Task: estimate the PET-OMat-S (machine-learned potential) result for a neutral Zr vacancy (site 2 of 3) in HfZr5N6 [C2/m] (24-atom cell, from the pure elements).
Answer: formation energy 2.69 eV